Computed values

According to DFT-PBE, W3Mo (P2/m, #10) has an electronic density of states near the Fermi level (within about 0.2 eV) of 0.490 states/eV per atom.

At the HSE06@PBE level, a free-standing 2D crystal of BiSbTe3 shows a computed E_gap of 1.18 eV.

At the DFT-r2SCAN level, fcc Au shows a C44 of 27.07 GPa, a ν_VRH of 0.441, a polycrystalline P-wave velocity of 3.116 km s⁻¹, a polycrystalline shear wave velocity of 1.013 km s⁻¹ and an elastic-constant Debye temperature T_D of 132.1 K. In experiments on Au (Fm-3m), the C44 is 41.95 GPa (fcc, single crystal, 300 K), the Poisson's ratio is 0.42 (fcc), the longitudinal speed of sound is 3.24 km/s (approximate), the transverse speed of sound is 1.2 km/s (approximate) and the Debye temperature is 165 K (fcc).

At the SCAN level, a free-standing 2D crystal of BiSbSeTe2 (biaxial in-plane strain ε = +1%) shows an electron affinity χ of 4.70 eV.

According to DFT-PBE, a sheet of ZrSn3S8 (+1.5% uniaxial strain in its plane, at right angles to a shortest lattice vector) has an effective mass of electrons of 0.39 m0.

At the SCAN level, CdSnS2 (P4mm) (remark: doubtful) shows an electronic density of states near the Fermi level (within about 0.2 eV) of 0.067 states/eV per atom.

At the DFT-r2SCAN level, HfSiO4 (P-42_1m, #113) (at a pressure of 2.5 GPa) shows a directionally averaged hole effective mass (harmonic mean) of 2.122 m0.

At the DFT-PBE level, GaAlNAs (R3m, #160) shows an electronic density of states near the Fermi level (within about 0.2 eV) of 0.155 states/eV per atom and an avg. Fermi velocity v_F of 4.793 10⁵ m/s.

According to SevenNet-l3i5 (machine-learned potential), La2SiGe (Pmn2_1, #31) has a V/N of 26.5 Å3/atom.

At the HSE06@PBE level, KSbP2O8 (R-3, #148) shows a computed E_gap of 4.79 eV.

According to LAK, hexagonal Laves phase TiFe2 (-3% (0001) biaxial strain) (remark: doubtful) has a magnetization M of 1.11 μ_B/atom.

According to DFT (LDA), Pb4SnS3Te2 (I4mm) (+3% biaxial strain in the (001) plane, other dimensions held) has a mean nearest-neighbour distance of 2.903 Å, a shortest Pb nearest-neighbour distance of 2.840 Å and a largest Pb–ligand distance in the first coordination shell of 3.371 Å.

At the WC level, SnSi4CGe4 (R3m, #160) shows an electronic density of states near the Fermi level (within about 0.2 eV) of 0.087 states/eV per atom.

According to DFT-PBE, V2Co21C6 (Fm-3m, #225) has a ΔE_f of 0.01 eV/atom.

At the MACE-MPA-0 (machine-learned potential) level, HfTaNbC3 (P3m1) (-3% uniaxial strain along [0001]) shows a V/N of 11.5 Å3/atom.

According to PBE0, NbOCl3 (P4_2/mnm, #136) (-3.6% (001) biaxial strain) has a computed E_gap of 4.31 eV.

According to DFT-r2SCAN, SrPd2AsP (I4mm, #107) has a computed E_gap of 0.00 eV.

According to SevenNet-0 (machine-learned potential), LaErPAs (R3m, #160) has a C44 of 44.84 GPa.

According to PBE+rVV10L, Pd3ZnO4 (Pm-3n, #223) has a computed E_gap of 0.00 eV.

According to SevenNet-l3i5 (machine-learned potential), CsLiTa2O6 (R3m, #160) has a V/N of 13.7 Å3/atom.

According to DFT-PBEsol, Cd2PCl (P3m1) has a unit cell dimension a of 4.291 Å, a length of lattice vector c of 6.839 Å, a mass density of 4.436 g/cm3 and a mean nearest-neighbour distance of 2.528 Å.

At the DFT-PBE level, Er12Mn2Sn3 (I4/mmm, #139) shows a unit cell dimension a of 9.592 Å and a length of lattice vector c of 9.836 Å.

According to DFT-r2SCAN, In2AsSb (P-4m2, #115) (remark: doubtful) has a G_Hill of 20.40 GPa, a modulus of elasticity (Hill average) of 53.82 GPa, a C11 of 73.59 GPa, a C12 of 36.78 GPa, a C13 of 38.33 GPa and a C33 of 71.87 GPa.

At the MACE-MPA-0 (machine-learned potential) level, Sn3N4 (I-43d) (at 20 GPa) shows an enthalpy relative to the P63/m phase of -327.5 meV per atom.

At the PET-OMAD-S (machine-learned potential) level, B2NP (R3m) shows a C44 of 177.6 GPa.

According to SevenNet-0 (machine-learned potential), inverse perovskite LiBaH3 has a V/N of 12.9 Å3/atom.

According to DFT-r2SCAN, HfWTe4 (P2/m, #10) has an electronic density of states near the Fermi level (within about 0.2 eV) of 0.555 states/eV per atom.

At the HSE06@PBE level, a free-standing 2D crystal of Sn2SSe (uniaxial ε = +1.2% along the shortest lattice translation) shows a computed E_gap of 1.22 eV.

According to DFT-PBE, Ge2Sb2Te5 (P1, #1) (50% unlike-species pairs, P1 ordering) has a V/N of 32.0 Å3/atom.

At the DFT-PBEsol level, ScIn2AlO6 (R3) (+1.2% biaxial strain in the (0001) plane) shows a strain component in the direction normal to (0001) of -1.054 %.

According to DFT-PBEsol, a free-standing 2D crystal of WRe2S3Se3 (biaxial in-plane strain ε = -2%) has a mean nearest-neighbour distance of 2.411 Å, a thickness between the outermost atoms of 3.508 Å, a shortest W nearest-neighbour distance of 2.414 Å and a largest W–ligand distance in the first coordination shell of 2.548 Å.

At the SevenNet-l3i5+D3(BJ) (machine-learned potential) level, HgCd3S2Se2 (P3m1, #156) (+3% biaxial (0001) strain at constant perpendicular cell length) shows a ΔE vs. the undeformed cell of 17.14 meV per atom and an average in-plane stress (σ_xx + σ_yy)/2 (tensile > 0) of 3.161 GPa.